Simulation summary

According to HISS, a (11-20) slab of PtSrPoO6 [P312, trigonal] (10.8-Å-thick slab) has a computed band gap of 1.73 eV.

At the WC level, a Ti substitutional on Sc in Al3MoSc4 [I4/mmm, tetragonal] (x_Ti = 25%) shows a density of states within about 0.4 eV of the Fermi level of 0.520 states/eV per atom.

According to HLE17, a (311) slab of elemental chromium [Im-3m, cubic] (6.4-Å-thick slab) has a work function of 4.32 eV. When Cr (α, bcc, Im-3m) is measured, the work function is 4.5 eV.

According to rev-vdW-DF2, an isolated sheet of LiO2Cl [P4_2/ncm, tetragonal] (3-layer slab) has a mean electron mass of 0.90 m_e.